tetragonal Rh3MgCa2As4 in P-4m2, #115 | DFT (r2SCAN) | shear modulus: 26.4 GPa | Young modulus: 73.0 GPa | ν: 0.38 | mass per unit volume: 6.31 g/cm³ | bulk modulus: 103 GPa | A^U: 0.36
CuAg2Ga8 in Immm | DFT (r2SCAN) | shear modulus: 17.5 GPa | Young modulus: 48.2 GPa | ν: 0.38 | mass per unit volume: 7.10 g/cm³ | bulk modulus: 65.4 GPa | A^U: 0.41
tetragonal Ni4TiMg3 in P4/mmm, #123 | DFT (r2SCAN) | shear modulus: 49.7 GPa | Young modulus: 129 GPa | ν: 0.30 | mass per unit volume: 5.36 g/cm³ | bulk modulus: 106 GPa | A^U: 1.1
ZnCoFe4O8 in F-43m | r2SCAN+U | shear modulus: 73.9 GPa | Young modulus: 195 GPa | ν: 0.32 | mass per unit volume: 5.23 g/cm³ | bulk modulus: 184 GPa | A^U: 0.47 [experiment: Co0.5Zn0.5Fe2O4 (alloy, Fd-3m): Young's modulus = 164 GPa (polycrystal, sintered, measured density 5.19 g/cm3)]